Q: What does r2SCAN+rVV10 give for GeS$_{7}$Sb$_{4}$ in No. 164 (-0.75% isotropic strain within the (0001) plane)?
A: The calculated direct band gap is 0.560 eV.